Simulation summary

Q: What does r²SCAN give for HfN in Fm-3m (in tension along [100], other stresses relaxed) (remark: past the first instability in r2SCAN)?
A: The bond distance r_Hf–N (bond with the largest elongation, ε_tensile = 8.8%) is 2.459 Å, the bond distance r_Hf–N (bond with the largest elongation, ε_tensile = 10%) is 2.487 Å, the bond distance r_Hf–N (bond with the largest elongation, ε_tensile = 11%) is 2.510 Å, the bond distance r_Hf–N (bond with the largest elongation, ε_tensile = 12.5%) is 2.544 Å and the bond distance r_Hf–N (bond with the largest elongation, ε_tensile = 15%) is 2.601 Å.